Calculations on Al5PAs3Sb (Imm2, no. 44) (ordered Imm2 structure with 40% unlike-atom pairs) with HSE06 hybrid DFT yield an energy relative to the Imm2 order with 20% unlike pairs of -1.177 meV/atom.